{"formula": "the gas-phase reaction WHBr3 → WBr2 + HBr", "xc": "ωB97M(2)//PBE0-D3(BJ)", "remark": "not checked against measurements; the products need a change of spin", "ΔH^‡(298 K), single step [kJ mol⁻¹]": 311.7}